Calculated properties

We ran r2SCAN on the potassium cadmium neptunium oxide K2CdNpO6 (Fm-3m, cubic) and found that its magnetisation is 0.075 T and its spin polarisation at Fermi level is -52 %.